Simulation summary

## the reaction CCO* → C2* + O* on Rh(111) precovered with 3.0 CHC per nm², 1.01 nm² cell
optB88-vdW//rev-vdW-DF2 results
remark: not checked against measurements
reaction energy for separately adsorbed reactants and products: 1.27 eV